Crystal, Space group, Case, Functional, Remark, Result
"C dangling-bond site backed by three Si and substituted with B, near the Al2O3/4H-SiC(0001) interface", -, "depth 1.1 Å in the 4H-SiC, Al2O3 on C-face (000-1), interface 2", TASK, one site in one model; shallow levels aren't counted, stable charge with the Fermi level at the VBM of 4H-SiC 1 e; stable charge with the Fermi level at the CBM of 4H-SiC -2 e
"hydroxylated monoclinic HfO2(-111) slab carrying 2.3 terminal OH groups, 2.3 bridging OH groups and 2.3 H2O molecules per square nanometer of surface", -, "O atom (bonded to O and 2 Hf of the surface) of adsorbed atomic O, adsorbed at a surface density of 0.76 × 10¹⁴ per cm²", r²SCAN ΔSCF on r²SCAN+rVV10 geometries, "its lab check passed, but had no case like this; less sure, as electrons probably drifted into a level that the hole pulls down", "core-level O 1s binding energy (from the vacuum level of the adsorbate-free surface, calibrated to one measured line) 537.04 eV; core-level O 1s binding-energy shift (relative to the substrate's own line) 2.30 eV; final-state (screening) part of the O 1s shift (relative to the substrate's own line) 0.23 eV"
HfSi2, No. 63, "freestanding 1.89-nm-thick (110)-oriented thin film, [1-10] transport at 300 K, 32-atomic-layer slab with two Si-terminated surfaces, each cleaved 0.38 Å above the underlying Si layer", PBEsol on rescaled r²SCAN geometries, not checked against measurements, ballistic conductance per width 4.53 G₀/nm; ballistic conductance per cross-sectional area 0.186 ×10¹⁵ S/m²; ratio to the bulk's ballistic conductance per area 0.721; ratio to the bulk's conductivity (at the same constant relaxation time) 0.418
"SiH3CH3 on NiSi(111) (Ni/Si termination) precovered by 1,4-diisopropyl-1,4-diazabutadiene at 0.6 per nm²", -, "1.54 nm² cell, iPr-dad: 1,4-diisopropyl-1,4-diazabutadiene", RPBE//rev-vdW-DF2, the same calculation in rev-vdW-DF2 missed its lab check on clean surfaces; an adsorbed state may be short-lived; the clean surface's cell may differ in width, change in adsorption energy from the clean surface (positive if weaker) 0.02 eV
amorphous indium zinc oxide with an atomic In:Zn ratio of 2:1, -, "Zn atom (bonded to 4 O; 3.42 Å from the defect) at interstitial H (charge -1; as a hydroxyl; nearest metals Zn at 2.3 Å, In at 2.5 Å, In at 2.7 Å, In at 2.8 Å and In at 2.9 Å)", HSE06 on r²SCAN geometries, "such values missed their lab check; a learned potential made the glass; it may ionize in a larger cell; metals trap two of the electrons, and in HSE06 such forms are almost never as stable as charge +1", quadrupole coupling C_Q of ⁶⁷Zn 25.2 MHz
ordered Ga0.125Al0.875N, No. 8, "Pb atom occupying an Al lattice site, alloy with ordered site occupancy, 2a crystallographic site with 4 adjacent nitrogen atoms, 1.90 Å away on average", r2SCAN, -, "distance from the Pb atom to its nearest neighbour, N (charge +1) 2.11 Å; displacement of the Pb atom from the lattice site (charge +1) 0.01 Å; distance from the Pb atom to its nearest neighbour, N (charge 0) 2.20 Å; displacement of the Pb atom from the lattice site (charge 0) 0.04 Å; distance from the Pb atom to its nearest neighbour, N (charge -1) 2.26 Å; displacement of the Pb atom from the lattice site (charge -1) 0.13 Å"
Pt, No. 225, "surface step with line direction [010] on the (100) plane, no reconstruction, monolayer-high", r²SCAN+rVV10 on rescaled PBEsol geometries, this method missed its lab check, step formation energy per length (extrapolated to an isolated step from terraces 5.9 to 13.7 Å wide) 51.4 meV/Å
"aqueous Ge(OH)3-OGe(OH)3 + H3PO4 reaction (Ge–O cleavage, GeO2 cluster model)", -, "no extra explicit waters, [etchant] = 1 mol/L, by an associative mechanism", r²SCAN-D4/SMD//B3LYP-D4, this method missed its lab check, "Gibbs energy barrier at 25 °C (largest rise from the reactants or any minimum reached first) 35.9 kJ/mol; log10 of the Eyring rate per bond in s⁻¹ (25 °C, 1 mol/L of etchant) 6.5"
Ge dangling bond (backed by two O and one Ge) with added OH near the interface of GeO2 on Ge(001) (model 2), -, 1.2 Å into the a-GeO2 from interface 1, HISS, one site in one model; shallow levels aren't counted; a lower structure may be missing, stable charge across the gap of Ge 0.00 e
pristine (001) surface of β-Mo2N, -, "ordered monolayer of the carboxylic acid C19H38O2 (R-COOH → RCOO* + ½ H2, R = octadecyl), Γ = 5.54 molecules nm⁻², 1/cell", rev-vdW-DF2, this kind of calculation missed its lab check; r2SCAN+rVV10's magnetism here may be an artefact, "monolayer thickness (from the uncoated surface's top atom to the molecules', not counting H) 23.8 Å"
gas-phase dissociative ionization e⁻ + Co(tBu-dad)2 → Co(tBu-dad) + tBu-dad⁺ + 2 e⁻, -, "tBu-dad: 1,4-di-tert-butyl-1,4-diazabutadiene", PBE0-D3(BJ)//ωB97X-D3(BJ), not checked against measurements; a ground state's spin is unsure, thermochemical threshold energy at 0 K 11.63 eV
homogeneous gas-phase protolytic reaction between In(CH3)F2 and HF producing InF3 and CH4, -, -, ωB97X-D3(BJ), -, In-C distance (reacting bond in the first reactant) 2.11 Å; In-C Mayer bond order (reacting bond in the first reactant) 1.10; Hirshfeld charge on the In in the first reactant 0.81 e; H-F distance (reacting bond in the second reactant) 0.93 Å; H-F Mayer bond order (reacting bond in the second reactant) 0.97
hydroxyl-covered hexagonal La2O3(0001) bearing 10.0 OH groups per square nanometer, -, "surface O atom (bonded to H and 2 La, and to Al of the adsorbate; donating an H bond to O; 0.2 Å above the adsorbate-free surface's top heavy atom) beside the adsorbed product of the step O-AlEt2* + H2O → O-AlEt(OH)* + C2H6 (earlier: AlEt3 monomer binds at O-H and loses Et as C2H6), adsorbed at a surface density of 0.83 × 10¹⁴ per cm²", PBEsol ΔSCF on r²SCAN+rVV10 geometries, "its lab check passed, but had no case like this; one of several forms of this termination; the surface is metastable, as it has a lower form; the substrate's O line converged slowly; the product may have lower forms; a little less sure, as it converged slowly", core-level O 1s binding-energy shift (relative to the substrate's own line) 2.95 eV
2H-AlN, -, "N vacancy defect next to a Si atom occupying an Al lattice site, spin magnetic moments of 1 and 0 μB in charge states +3 and +2, respectively, metastable in charge state +3", DD-r²SCAN, "one charge is never the lowest (negative U); the pair isn't bound at some charges; such barriers missed their lab check, and real ones can be far lower", classical capture barrier from the configuration-coordinate curves (hole capture at charge +2) 0.01 eV; Marcus capture barrier (hole capture at charge +2) 0.01 eV
3C-SiC, F-43m, "vacancy of C next to interstitial H, 3C polytype, charge 0, C2v symmetry, atom: the defect's H, with 2 Si as neighbours", r2SCAN, -, "on-site force constant (stiffest axis, with all other atoms held) 6.02 eV/Å²; on-site force constant (middle axis, with all other atoms held) 3.89 eV/Å²; on-site force constant (softest axis, with all other atoms held) 2.98 eV/Å²; harmonic zero-point energy with H less that with D 57 meV"
tetragonal (P42/nmc) Hf0.75Zr0.25O2 with Ti on 3.12% of the cation sites, -, "stress-free, one quasi-random Hf23Zr8TiO64 cell", LDA, not checked against measurements, shortest edge of the pseudocubic cell 5.006 Å; middle edge of the pseudocubic cell 5.007 Å; longest edge of the pseudocubic cell 5.101 Å